Calculated properties

sphalerite-type CdTe, Cr substituting for Cd, net spin 3 μB at charge +1 and 4 μB at charge 0 by HSE06 (remark: such energies were too low in their lab check) → vertical luminescence energy for conduction-band electron capture, initial defect charge +1 1.25 eV, vertical photoionisation energy for hole release from charge state +1 0.27 eV
o-HfO2 (Pca21, #29), C substituting for O, on the O site with 4 Hf neighbours at a mean 2.18 Å, net spin 0 μB at charge +6 and 1 μB at charge +5, in a metastable form at charge +6 by r²SCAN (remark: it has rearranged away from the named sites; one charge is never the lowest (negative U); an unsure charge correction; a lower structure may be missing; such energies were too low in their lab check) → vertical luminescence energy for conduction-band electron capture, initial defect charge +6 1.91 eV, vertical photoionisation energy for hole release from charge state +6 3.03 eV
MgO (Fm-3m), Tc on Mg's site, net spin 3 μB at charge +2 and 2 μB at charge +1 by HISS (remark: such values missed their lab check) → vertical luminescence energy for conduction-band electron capture, initial defect charge +2 3.15 eV, vertical photoionisation energy for electron release from charge state +1 5.67 eV, vertical transition energy for radiative hole capture, initial charge state +1 2.14 eV, vertical photoionisation energy for hole release from charge state +2 4.66 eV
monoclinic Ga2O3, Au substituting for Ga, on the Ga site with 6 O neighbours at a mean 2.00 Å, net spin 0 μB at charge 0 and 1 μB at charge -1 by r²SCAN (remark: the host also self-traps holes; such energies were too low in their lab check) → vertical transition energy for radiative hole capture, initial charge state -1 1.26 eV
monoclinic ZrO2 (P21/c, #14), Tc substituting for Zr, net spin 1 μB at charge +2 and 2 μB at charge +1 by DD-r2SCAN (remark: the host also self-traps holes; such values missed their lab check) → vertical transition energy for radiative hole capture, initial charge state +1 0.43 eV, vertical photoionisation energy for hole release from charge state +2 2.43 eV
tetragonal rutile SnO2, Fe substituting for Sn, net spin 3 μB at charge +1 and 4 μB at charge 0 by HISS (remark: a lower electronic state was found; such values missed their lab check) → vertical luminescence energy for conduction-band electron capture, initial defect charge +1 2.32 eV, vertical photoionisation energy for hole release from charge state +1 1.74 eV
bixbyite In2O3 (Ia-3, #206), N substituting for O, net spin 2 μB at charge +3 and 1 μB at charge +2 by HISS (remark: the host also self-traps holes; such values missed their lab check) → vertical transition energy for radiative hole capture, initial charge state +2 0.34 eV, vertical photoionisation energy for hole release from charge state +3 3.33 eV
InGaZnO4 (P2/m, #10), Ga monovacancy adjacent to W substituting for In, with its cations ordered, on the In site with 6 O neighbours at a mean 2.19 Å, net spin 2 μB at charge +2 and 1 μB at charge +1 by DD-r2SCAN (remark: such values missed their lab check) → vertical luminescence energy for conduction-band electron capture, initial defect charge +2 1.38 eV, vertical photoionisation energy for electron release from charge state +1 3.78 eV, vertical transition energy for radiative hole capture, initial charge state +1 0.30 eV, vertical photoionisation energy for hole release from charge state +2 2.70 eV
wurtzite GaN (P63mc, #186), Ga monovacancy adjacent to Ca substituting for Ga, net spin 1 μB at charge +1 and 0 μB at charge 0 by DD-r2SCAN (remark: the same atoms are lower as another defect; such values missed their lab check) → vertical luminescence energy for conduction-band electron capture, initial defect charge +1 1.75 eV, vertical photoionisation energy for electron release from charge state 0 3.09 eV, vertical transition energy for radiative hole capture, initial charge state 0 0.60 eV, vertical photoionisation energy for hole release from charge state +1 1.94 eV
sapphire (Al2O3), C substituting for Al, net spin 1 μB at charge -2 and 2 μB at charge -3 by r²SCAN (remark: one charge is never the lowest (negative U); the spin is unsure; such energies were too low in their lab check) → vertical luminescence energy for conduction-band electron capture, initial defect charge -2 0.22 eV, vertical photoionisation energy for electron release from charge state -3 3.42 eV, vertical transition energy for radiative hole capture, initial charge state -3 3.73 eV, vertical photoionisation energy for hole release from charge state -2 6.93 eV
c-Si, substitutional Pt dopant adjacent to a substitutional B dopant, net spin 0 μB at charge +1 and 1 μB at charge 0 by HSE06 (remark: such energies were too low in their lab check) → vertical luminescence energy for conduction-band electron capture, initial defect charge +1 0.78 eV, vertical photoionisation energy for electron release from charge state 0 0.94 eV, vertical transition energy for radiative hole capture, initial charge state 0 0.20 eV, vertical photoionisation energy for hole release from charge state +1 0.36 eV
4H-SiC, Mg substituting for Si adjacent to B substituting for Si, on the quasi-cubic site of Si and the quasi-cubic site of Si, net spin 3 μB at charge 0 and 2 μB at charge -1, in a metastable form at charge -1 by HISS (remark: the spin is unsure; such values missed their lab check) → vertical luminescence energy for conduction-band electron capture, initial defect charge 0 2.41 eV, vertical photoionisation energy for electron release from charge state -1 3.18 eV, vertical transition energy for radiative hole capture, initial charge state -1 0.50 eV, vertical photoionisation energy for hole release from charge state 0 1.27 eV
C (Fd-3m, #227), interstitial N atom, net spin 0 μB at charge +1 and 1 μB at charge 0 by HISS (remark: such values missed their lab check) → vertical luminescence energy for conduction-band electron capture, initial defect charge +1 4.98 eV, vertical photoionisation energy for electron release from charge state 0 5.21 eV, vertical transition energy for radiative hole capture, initial charge state 0 0.81 eV, vertical photoionisation energy for hole release from charge state +1 1.04 eV
hexagonal La2O3 (P-3m1), C on O's site, net spin 0 μB at charge +6 and 1 μB at charge +5, in a metastable form at charge +5 by HSE06 (remark: it has rearranged away from the named sites; one charge is never the lowest (negative U); an unsure charge correction; the host also self-traps holes; such energies were too low in their lab check) → vertical transition energy for radiative hole capture, initial charge state +5 2.31 eV, vertical photoionisation energy for hole release from charge state +6 4.61 eV
Si2N2O (Cmc21), Ni on Si's site, net spin 4 μB at charge 0 and 3 μB at charge -1 by HSE06 (remark: the spin is unsure; such energies were too low in their lab check) → vertical luminescence energy for conduction-band electron capture, initial defect charge 0 4.70 eV, vertical photoionisation energy for electron release from charge state -1 6.20 eV, vertical transition energy for radiative hole capture, initial charge state -1 0.40 eV, vertical photoionisation energy for hole release from charge state 0 1.90 eV
C-type Y2O3, native O interstitial, net spin 1 μB at charge -1 and 0 μB at charge -2 by HSE06 (remark: one charge is never the lowest (negative U); the host also self-traps holes; such energies were too low in their lab check) → vertical transition energy for radiative hole capture, initial charge state -2 0.41 eV, vertical photoionisation energy for hole release from charge state -1 3.35 eV
diamond-cubic Ge (Fd-3m, #227), interstitial O atom adjacent to a substitutional N dopant, net spin 0 μB at charge +1 and 1 μB at charge 0 by HISS (remark: such values missed their lab check) → vertical luminescence energy for conduction-band electron capture, initial defect charge +1 0.39 eV, vertical photoionisation energy for hole release from charge state +1 0.67 eV
rutile TiO2, Ru substituting for Ti, net spin 1 μB at charge -1 and 0 μB at charge -2 by DD-r2SCAN (remark: depends on the cell's size; such values missed their lab check) → vertical luminescence energy for conduction-band electron capture, initial defect charge -1 0.20 eV, vertical photoionisation energy for electron release from charge state -2 1.21 eV
beta-Si3N4 (P63/m, #176), interstitial O atom adjacent to P substituting for Si, net spin 0 μB at charge +1 and 1 μB at charge 0, in a metastable form at charge 0 by HSE06 (remark: the pair isn't bound at some charges; such energies were too low in their lab check) → vertical luminescence energy for conduction-band electron capture, initial defect charge +1 0.37 eV, vertical photoionisation energy for electron release from charge state 0 3.54 eV, vertical transition energy for radiative hole capture, initial charge state 0 2.22 eV, vertical photoionisation energy for hole release from charge state +1 5.40 eV
ordered Hf0.5Zr0.5O2 (Pc, #7), Au substituting for Hf, net spin 0 μB at charge -1 and 1 μB at charge -2 by r²SCAN (remark: the host also self-traps holes; such energies were too low in their lab check) → vertical transition energy for radiative hole capture, initial charge state -2 1.23 eV, vertical photoionisation energy for hole release from charge state -1 3.47 eV
α-quartz SiO2, S substituting for O adjacent to F substituting for O, net spin 1 μB at charge 0 and 0 μB at charge -1, in a metastable form at charge -1 by r²SCAN (remark: one charge is never the lowest (negative U); such energies were too low in their lab check) → vertical luminescence energy for conduction-band electron capture, initial defect charge 0 0.07 eV, vertical photoionisation energy for electron release from charge state -1 4.37 eV, vertical transition energy for radiative hole capture, initial charge state -1 2.24 eV, vertical photoionisation energy for hole release from charge state 0 6.54 eV
zinc-blende GaAs, As monovacancy adjacent to B substituting for Ga, net spin 0 μB at charge +3 and 1 μB at charge +2 by HSE06 (remark: one charge is never the lowest (negative U); such energies were too low in their lab check) → vertical luminescence energy for conduction-band electron capture, initial defect charge +3 0.81 eV, vertical photoionisation energy for hole release from charge state +3 0.53 eV
zinc-blende GaP, native P interstitial, net spin 1 μB at charge 0 and 0 μB at charge -1 by r²SCAN (remark: such energies were too low in their lab check) → vertical luminescence energy for conduction-band electron capture, initial defect charge 0 0.58 eV, vertical photoionisation energy for electron release from charge state -1 1.11 eV, vertical transition energy for radiative hole capture, initial charge state -1 0.73 eV, vertical photoionisation energy for hole release from charge state 0 1.27 eV
rutile GeO2 (P42/mnm, #136), W substituting for Ge, net spin 1 μB at charge +1 and 2 μB at charge 0 by HISS (remark: such values missed their lab check) → vertical luminescence energy for conduction-band electron capture, initial defect charge +1 0.26 eV, vertical photoionisation energy for electron release from charge state 0 2.13 eV, vertical transition energy for radiative hole capture, initial charge state 0 2.91 eV, vertical photoionisation energy for hole release from charge state +1 4.78 eV